{"formula": "ordered W0.5Mo0.5SSe", "sg": "Pm, monoclinic", "xc": "r2SCAN+D3(BJ)", "d_min(Mo–first shell) [angstrom]": 2.404, "largest Mo–ligand distance in the first coordination shell [angstrom]": 2.530}
{"formula": "ordered W0.75Mo0.25O3", "sg": "Cm, monoclinic", "xc": "r2SCAN", "d_min(Mo–first shell) [angstrom]": 1.728, "largest Mo–ligand distance in the first coordination shell [angstrom]": 1.782}
{"formula": "MoNbAl4", "sg": "P2, monoclinic", "xc": "PBE", "d_min(Mo–first shell) [angstrom]": 2.634, "largest Mo–ligand distance in the first coordination shell [angstrom]": 3.122}
{"formula": "TaMoO4", "sg": "P2_1/c, monoclinic", "xc": "PBE", "d_min(Mo–first shell) [angstrom]": 2.089, "largest Mo–ligand distance in the first coordination shell [angstrom]": 2.159}